Computed values

Ga_Hf point defect close to the interface of amorphous HfO2 on amorphous InGaZn4O7, 2.1 Å into the amorphous HfO2 from interface 2, at a site bonded to 8 O by r²SCAN (remark: one site in one model; the glass itself may hold the carrier; involves a charge at which the stack's own anions bond to each other; the same calculation in HSE06 missed its lab check) => thermodynamic transition level ε(+2/+1) relative to the valence band maximum of amorphous InGaZn4O7 0.25 eV, thermodynamic transition level ε(+1/-1) relative to the valence band maximum of amorphous InGaZn4O7 0.92 eV